Computed values

| crystal | space group | method | remark | result |
|---|---|---|---|---|
| NaBe4TaO7 | F-43m | r2SCAN | without LO-TO splitting | ω_max(Γ) 902 1/cm |
| potassium magnesium arsenide (KMg₄As₃) | R-3m | r2SCAN+rVV10 with independent particles and r2SCAN+rVV10's gap | - | ε_∞ (IPA) 7.36; variation of the optical absorption onset with polarisation 0.21 eV |